Computed values

[optB88-vdW] Pb6SeS5 (C2/m), (010) surface, 19.2 Å film (remark: doubtful: it includes the strain energy of another functional's geometry): surface energy σ = 0.56 J/m2
[DFT (PBEsol)] hexagonal La-Sn compound La2Sn (P63/mmc) (remark: doubtful: it includes the strain energy of another functional's geometry): formation energy from the elements = -0.62 eV/atom
[PBE+D3(BJ)] trigonal ordered Zn0.5Hg0.5S0.5Se0.5(11-20) (P3m1), 8.3 Å thick film (remark: doubtful: it includes the strain energy of another functional's geometry): surface energy σ = 0.37 J/m2
[PBE+D3(BJ)] Bi3SbTe6 (Cm), sheet, 1 layer: cleavage energy Ecl = 0.45 J/m2
[DFT (PBE)] orthorhombic PbLa2O4 (lead lanthanum oxide) (Cmcm): direction-averaged hole mass mh (harmonic mean) = 1.194 m₀, maximum zone-centre vibrational frequency of the computational cell = 476.9 1/cm
[optB86b-vdW] monoclinic ordered Ga1.5Al0.5S3 (Cm) (remark: doubtful: it includes the strain energy of another functional's geometry): formation energy from the elements = -0.85 eV/atom
[DFT (PBE)] Ga2Al2SbAs3 (R3m) (remark: doubtful: the cell is unstable against strain in DFT): compression modulus = 55 GPa
[HSE06+D3(BJ)-ATM] tetragonal ordered Sc0.75In0.25N(110) (P4/mmm), 6.8 Å thick film: calculated Eg (direct) = 1.996 eV
[MACE-MPA-0+D3(BJ) (machine-learned potential)] rhombohedral ordered In0.6Al0.4As (R3m), Hg(In) (site 2 of 3), 1 in every 12 substituted: substitution energy = 0.78 eV
[r2SCAN meta-GGA] W2Mo3 (C2/m), (100) surface, 10.5 Å film (remark: doubtful: it includes the strain energy of another functional's geometry): surface energy σ = 3.54 J/m2
[DFT (PBE)] monoclinic Ba2Bi2O2Se3 (C2/m) (remark: doubtful: it includes the strain energy of another functional's geometry): formation energy from the elements = -1.58 eV/atom
[DFT (PBEsol)] orthorhombic CoNiSi2 (cobalt nickel silicide) (Pmm2), neutral Ni(Co), 32 atoms/cell: mean outward NN displacement Δr around the defect = 0.012 Å, displacement d_max of the most displaced host atom = 0.051 Å
[DFT (PBE)] tetragonal Hf-Pt-Bi compound HfPtBi(110) (I4mm), 9.7 Å thick film (remark: doubtful): electronic density of states near the Fermi level (within about 0.2 eV) = 0.367 states/eV per atom
[DFT (PBE)] LaTe (lanthanum telluride), thin (001)-oriented layer, ~10 Å thick, outermost La replaced by Ce: electron work function = 2.82 eV
[DFT (PBE)] tetragonal Zr3NbN4 (zirconium niobium nitride) (I4/mmm), O(N) (site 3 of 4), dopant: O, 6.25%: electronic density of states near the Fermi level (within about 0.4 eV) = 0.391 states/eV per atom
[DFT-LDA] monoclinic BrClH4MnO2 (Cm): magnetic moment per atom = 0.56 μB/atom
[DFT (PBEsol)] tetragonal AlVO4 (aluminum vanadium oxide) (I-4m2), (100) surface plane, 7.4 Å thick film: calculated band gap = 1.55 eV
[MACE-MPA-0 (machine-learned potential)] triclinic AsFe2S2Sb(010) (P-1), 16.1 Å thick film: surface energy σ = 0.91 J/m2
[DFT (PBE)] BNbO4 (I41/amd), (110) surface, 8.9 Å film: calculated band gap = 2.64 eV
[DFT (PBE)] WSTe (P-3m1), sheet, 2 layers: direction-averaged hole mass mh (harmonic mean) = 0.455 m₀
[DFT (PBE)] SnGeSi10 (P1), neutral Si vacancy (site 7 of 10), 24-atom cell: mean outward NN displacement Δr around the defect = -0.590 Å, displacement d_max of the most displaced host atom = 2.355 Å
[r2SCAN meta-GGA] cubic Nb6BiSb (niobium bismuth antimonide) (Pm-3): electronic density of states near the Fermi level (within about 0.4 eV) = 0.519 states/eV per atom, Voigt–Reuss–Hill shear modulus = 78.47 GPa, E_VRH = 204.7 GPa, mixing energy relative to Nb3Sb and Nb3Bi in the Pm-3n structure = 2.377 meV atom⁻¹, VRH Poisson's ratio = 0.304, longitudinal sound speed in the polycrystalline material = 5.330 km s⁻¹
[DFT (PBE)] monoclinic Fe-Ni compound Fe4Ni3(110) (C2/m), 7.9 Å thick film: average nearest-neighbor distance = 2.381 Å, slab thickness between the outermost nuclei = 7.096 Å, separation of the closest pair of atoms = 2.293 Å
[DFT (PBEsol)] AlGaMgO4 (R3m), (11-20) surface, 6.3 Å film: surface energy σ = 0.93 J/m2
[PBE+D3(BJ)] CuAu-I ordered In0.5Ga0.5As, neutral V(Ga), 32-atom cell, μi = μi(pure element) (remark: doubtful: it includes the strain energy of another functional's geometry): ΔEf = 3.14 eV
[r2SCAN meta-GGA] tetragonal ordered Ge0.5Si0.5O2(110) (I41md), 6.5 Å thick film: CBM depth below vacuum = 5.40 eV
[r2SCAN+rVV10] rhombohedral MgSnN2 (magnesium tin nitride) (R3m), (11-20) surface plane, 6.8 Å thick film: CBM depth below vacuum = 4.64 eV
[DFT-LDA] trigonal GeSSe (P3m1), 2D sheet, number of layers: 4 (remark: doubtful): electron work function = 5.71 eV
[DFT (PBE)] rhombohedral perovskite GaLaO3, Si(Ga), 1 in every 6 substituted: substitution energy = -0.14 eV
[HSE06 hybrid DFT] trigonal C4Si3Ti(11-20) (P3m1), 7.8 Å thick film: calculated band gap = 1.52 eV
[DFT (PBE)] triclinic AsIn4O10P (P1): volume per atom = 13.5 A^3/atom
[DFT-LDA] trigonal ordered Ge0.5SiSn0.5C (P3m1): cell parameter a = 3.462 Å, c-axis lattice parameter = 8.690 Å, D_calc = 4.998 g/cm³, average nearest-neighbor distance = 1.980 Å, separation of the closest pair of atoms = 1.852 Å